crystal	system	method	result
GeBi2Te4	sheet	r2SCAN meta-GGA	valence band maximum below the vacuum level 5.3 eV
CaCu5-type SrCu₅	-	vdW-DF-cx	calculated band gap Eg 0.0 eV